Computed values

Formula; Symmetry; Case; Functional; Result
α-quartz SiO2; P3221; Hf on Si's site next to interstitial Cu, charge +2, spin 1/2, about C1 symmetry; HSE06; "total net spin on copper atoms 0.78 electrons; total net spin on hafnium atoms 0.00 electrons; total net spin on oxygen atoms 0.22 electrons; total net spin on silicon atoms 0.00 electrons"
monoclinic hafnium(IV) oxide; -; Sr-Cu pair (Sr_Hf–Cu_i), defect charge +2, electron spin 1/2, point symmetry ~C1; r2SCAN on HSE06 geometries; "total net spin on copper atoms 0.00 electrons; total net spin on hafnium atoms -0.03 electrons; total net spin on oxygen atoms 1.01 electrons; total net spin on strontium atoms 0.02 electrons"